Computed values

At the HSE06 level, a sheet of IrRuCl6 (-1% uniaxial strain along a shortest lattice vector) shows a net magnetic moment μ of 0.12 μB per atom. At the SevenNet-l3i5 (machine-learned potential) level, stannite Cu2CdSnS4 in I-42m (-2.4% biaxial strain in the (001) plane) shows an elastic strain energy of 5.054 meV atom⁻¹ and an average in-plane stress (σxx + σyy)/2 (tensile > 0) of -1.571 GPa.